Calculated properties

Calculations on a surface Mo atom (bonded to 10 Mo, and to 2 C of the adsorbate; 0.2 Å above the adsorbate-free surface's top heavy atom; one of 2 alike) beside intact adsorbed Cr(CO)6 on adsorbate-free Mo(110) (adsorbate coverage of 0.89 per nm²) with r2SCAN on r2SCAN+rVV10 geometries yield a Bader charge of Mo (ground state) of 0.44 e and a Bader charge of Mo (with the core hole, counting its charge) of -0.01 e.